{"compound": "double perovskite calcium magnesium tungstate", "method": "MACE-MPA-0 (machine-learned potential)", "Ca₃WO₆–Mg₃WO₆ mixing energy (P21/c endmembers as reference) [meV/atom]": -48.82}